Crystal & System & Theory & Calculated smallest direct gap [eV] & measured \\
\hline
cinnabar HgTe & 0.5 GPa & HSE06 & 1.230 & HgTe (F-43m) at ambient pressure: band gap 0.0 eV (300 K) \\